{"compound": "ScAu/6H-SiC (000-1) Schottky contact", "method": "r2SCAN with HSE06 band edges", "remark": "this method failed its lab check", "n-type Schottky barrier [eV]": 1.07, "p-type Schottky barrier [eV]": 1.84}